Simulation summary

thermal ALD of WSi2 on Si-terminated tetragonal WSi2(112) from WF6, then SiH3N(CH3)2, doses: 10 Pa for 2 s then 100 Pa for 10 s, with 5 s purges | a mean-field microkinetic model on RPBE//rev-vdW-DF2 (worse than guessing on published processes) (remark: this model missed its lab check; some by-products' volatility is assumed; saturation is unsure, as dense layers rebuild the surface; self-limited growth, off the film's composition) | net Si atom uptake per ALD cycle at 400 °C: 0.00 atoms/nm² | net W atom uptake per ALD cycle at 400 °C: 0.17 atoms/nm²
tetragonal (P42/nmc) Hf0.5Zr0.5O2 with Ga on 3.12% of the cation sites and F on 1.56% of the anion sites, stress-free, one quasi-random Zr16Hf15GaO63F cell | PBEsol (remark: not checked against measurements) | shortest lattice parameter of the pseudocubic cell: 5.057 Å | middle pseudocubic lattice parameter: 5.057 Å | longest pseudocubic lattice constant: 5.183 Å
Ru(0001) (clean surface), reaction [C4H9S]* + HfCl4 → Cl* + [C4H9S]HfCl3 at a full inhibitor layer of butanethiol (bound by BuSH → C4H9S* + ½ H2; 5.7 per nm²), less one molecule per cell,, 1.57 nm² cell | r2SCAN+rVV10 (remark: not checked against measurements; from a constrained structure, not a true saddle; the top may be a constrained point on the way into the layer) | transition-state energy relative to the separated reactants: 0.79 eV
SiOCH model surface of methylated a-SiO2 (2.8 Si-CH3/nm², 1.4 OH/nm²), reaction O-H* + PH3 → O-PH2* + H2, 1.45 nm² cell | r2SCAN+rVV10 (remark: one patch of a glass that a learned potential made; the slab may have a lower form) | partial charge of the reacting O atom at the transition state from Bader analysis: -1.44 e | partial charge of the reacting P atom at the transition state from Bader analysis: 1.54 e
cubic Y2O3 in Ia-3, vacancy of O next to a vacancy of O, charge +1, spin 1/2, about C2 symmetry | HSE06 | net spin magnetization summed over all O sites: 0.17 electrons | net spin magnetization summed over all Y sites: 0.83 electrons
gaseous ZrOI2, name: diiodooxozirconium | B2GP-PLYP-D3(BJ)//ωB97X-D3(BJ) (remark: not checked against measurements) | vertical ionisation energy (VIE): 9.78 eV | adiabatic IE: 9.11 eV | adiabatic EA: 2.22 eV
conversion of Mo(C6H6)* to C6H6* and Mo* on the oxygen-covered (10.7 atoms/nm²) (110) face of molybdenum, 1.12 nm² cell | harmonic transition-state theory on rev-vdW-DF2 (remark: this method missed its lab check on clean surfaces' barriers; the layer has a lower arrangement that the search missed; only an estimate, as no saddle converged) | log10 k_fwd (s⁻¹) at 200 °C: -10.0 | log10 k_fwd (s⁻¹) at 300 °C: -5.9 | log10 k_fwd (s⁻¹) at 400 °C: -3.0
gas-phase dissociative electron attachment e⁻ + MoCl3(NCMe) → MoCl2(NCMe)⁻ + Cl, NCMe: acetonitrile | B2GP-PLYP-D3(BJ)//ωB97X-D3(BJ) (remark: not checked against measurements; a ground state's spin is unsure) | 0 K thermochemical limit for the reaction: 1.33 eV
anatase TiO2 with 2 Sc for Ti and 1 O vacancy in 8 formula units, lowest arrangement found, stress-free, space group P1, the ideal anatase cell's axes a ≤ b, single domain at 0 K and fixed strain | LDA (remark: the same calculation in r2SCAN+rVV10 missed its lab check; the anatase cell is probably only metastable; the anatase cell is partly reconstructed) | average static dielectric constant: 19.4 | ε_s along a: 16.0 | b-axis static dielectric constant: 20.8 | static permittivity parallel to the c axis: 21.2
GaAs (F-43m) with Be replacing 3.7% of the Ga atoms (8.1×10²⁰ cm⁻³), periodic array of neutral dopants, at the undoped r2SCAN lattice, no spin-orbit coupling | HSE06 on r2SCAN geometries (remark: this method missed its lab check) | calculated bandgap shift of the undoped host with the same number of holes and a uniform compensating background: -0.024 eV | upward shift of the absorption onset energy (pristine host, same hole density, uniform neutralising background): 0.465 eV | optical effective mass of the undoped host with the same number of holes in a jellium background: 0.404 m_0 | ħω_p (unscreened, undoped host with jellium background, equal hole density): 1.67 eV
fcc-Ir(100) with post-deposition-annealed C, 7.6 atoms/nm² placed at random, mean of 2 samples, 118 Å² surface cell | LAK + Boltzmann transport (remark: the same calculation in r2SCAN missed its lab check) | drift-momentum loss fraction 1 − p on electron scattering (specular = 0): 0.685 | resistivity size-effect coefficient per surface, Δρ × t, thick-film limit: 5.14 μΩ cm nm
a-InGaZnO (In:Ga:Zn = 1:1:2), O atom (bonded to 1 In, 1 Ga and 1 Zn at 1.89 to 2.06 Å), defect-free, quenched sample 6 | r²SCAN (remark: such values missed their lab check; a learned potential made the glass) | C_Q (e²qQ/h) of ¹⁷O: 3.57 MHz | EFG asymmetry parameter η: 0.39
reaction 5 MoO2Cl2(g) + 22 SiHCl3(g) → Mo5Si3(s) + 19 SiCl4(g) + H2(g) + 10 H2O(g) | ωB97M-V with measured sublimation enthalpies and rev-vdW-DF2's formation energy of the solid (remark: this method missed its lab check) | reaction enthalpy at 298 K: -16.81 eV
intermetallic Sr5Sn3 in I4/mcm, no. 140, r2SCAN structure | HSE06 + Boltzmann transport with a constant relaxation time (remark: the same calculation in r2SCAN missed its lab check on Hall coefficients for a constant mean free path; the structure isn't fully relaxed; its Fermi surface is small, so slight doping could change this greatly; a component's sign depends on the scattering that is assumed) | ordinary low-field Hall coefficient R_H for B ∥ a at 295 K (negative for electrons): -1310 ×10⁻¹⁰ m³/C | low-field ordinary Hall coefficient R_H at 295 K for B ∥ c: -1390 ×10⁻¹⁰ m³/C | ordinary ⟨R_H⟩ (295 K, B → 0, orientation average): -1330 ×10⁻¹⁰ m³/C
reaction SiH3Cl* → SiH2Cl* + H* on Si-terminated ZrSi2(021) (axes c < a < b) | harmonic transition-state theory on RPBE//rev-vdW-DF2 (remark: DFT didn't follow the whole path) | log10 k_fwd (s⁻¹) at 200 °C: 8.3 | log10 k_fwd (s⁻¹) at 300 °C: 9.0 | log10 k_fwd (s⁻¹) at 400 °C: 9.4 | log10 k_b (s⁻¹ per site, unit coverages) at 300 °C: 0.2 | common logarithm of the reaction probability per molecule striking the surface from the gas at 300 °C: -7.6
atomic O adsorbed on Si0.5Ge0.5(100), with OH on each dimer's Si and H on its Ge, on alternate sides of the row, coverage 0.82 per nm² | r2SCAN+rVV10 (remark: one random arrangement of the alloy; a bond of the surface opens) | net atoms-in-molecules (Bader) charge on the adsorbate: -1.70 e | vacuum level shift ΔE_vac due to adsorption: -0.07 eV | absolute net spin population of the adsorbate from Hirshfeld analysis: 0.00 μB
one added water molecule (whole or as two hydroxyls) in amorphous In-Ga-Zn oxide (In:Ga:Zn = 2:1:3), at a site beside a void where it rests at charge 0 as two hydroxyls, with O bonded to Zn at 2.01 Å, In at 2.18 Å, In at 2.30 Å, and O bonded to Zn at 1.92 Å, In at 2.13 Å | HSE06 (remark: a learned potential made the glass; not checked against measurements, and a related check on crystals missed; one site in one model) | energy change on splitting the molecule into two hydroxyl groups: -0.90 eV
Ti in place of one Ru atom in the top plane of the Al/Ru-terminated RuAl(110) surface | rev-vdW-DF2 (remark: this method missed its lab check on pure metals) | Ti_Ru defect formation energy with chemical potentials from solid Ti and solid Ru: -0.76 eV | energy of the impurity at this site relative to the same kind of site 4.2 Å deep (negative means more stable here): -0.69 eV
rutile TiO2 with 1 Ga for Ti and 1 Ta for Ti in 16 formula units, lowest arrangement found, stress-free, space group Fmmm, the ideal rutile cell's axes a ≤ b, single domain at 0 K and fixed strain | PBEsol (remark: the same calculation in r2SCAN+rVV10 missed its lab check; a very soft mode makes the permittivity uncertain along one axis; functionals disagree over twofold along one direction; its symmetry isn't settled; undoped rutile TiO2 comes out much too soft) | smallest eigenvalue of the static dielectric tensor: 700 | principal static dielectric constant ε_2 (ε_1 ≤ ε_2 ≤ ε_3): 1950 | lower bound on the highest principal static permittivity: 1700
otherwise H-covered Si(001)-2×1, with one Ga atom just under the site, reaction Cl* + H* → HCl(g) (recombinative desorption) at the two atoms of one dimer (Si-Cl and Si-H), 2.36 nm² cell | RPBE//r2SCAN+rVV10 (remark: r2SCAN+rVV10 missed its lab check on barriers) | reaction barrier: 2.19 eV | ΔE‡_rev (adsorbed products): 0.17 eV | maximum uphill energy along the full pathway through desorption, from any state to any later one: 2.19 eV
CH2C(CH2)N(a) → CH2CN(a) + CH2(a), NiSi(111), Ni/Si termination | rev-vdW-DF2 (remark: the surface itself rearranges) | length of the breaking C-C bond at the TS: 2.09 Å | modulus of the imaginary harmonic frequency of the transition structure on a rigid slab: 237 cm-1 | transition-state net Bader charge of the adsorbate: -2.50 e | change in forward activation energy on including zero-point energy: -0.10 eV
CuCl2(001), reaction Cu* + 2 Cl* + 2 NMe3(g) → Cu vacancy + CuCl2(NMe3)2(g) at a top Cu atom (originally bonded to 4 Cl), 1.67 nm² cell | RPBE//r2SCAN+rVV10 (remark: not checked against measurements; a lower magnetic state may exist; its electronic state is in doubt) | overall reaction energy per atom removed: 0.22 eV
F–H bond cleavage in adsorbed HF on Rh(211), leaving F* and H* | rev-vdW-DF2 (remark: this method missed its lab check) | E_a from the adsorbed reactant: 0.39 eV | E_TS − E(gas-phase reactant): 0.05 eV
amorphous Si3N4 with surface densities of 4.3 NH2 and 4.3 NH per nm², reaction N-H* + Ru(PhEt)(Et-chd) → N-Ru(Et-chd)(PhEt·H)* (Ru(PhEt)(Et-chd) = (1-ethyl-1,4-cyclohexadiene)(ethylbenzene)ruthenium) at a full inhibitor layer of acetylacetone (enol) (bound by Hacac + NH2* → C5H7O2* + NH3; 3.4 per nm²), less one molecule per cell,, 1.16 nm² cell | r2SCAN+rVV10 (remark: one patch of a glass that a learned potential made; the slab has a lower form) | partial charge of the reacting N atom at the transition state from Bader analysis: -1.73 e | partial charge of the reacting H atom at the transition state from Bader analysis: 0.25 e | partial charge of the reacting Ru atom at the transition state from Bader analysis: 0.71 e | partial charge of the reacting C atom at the transition state from Bader analysis: -0.10 e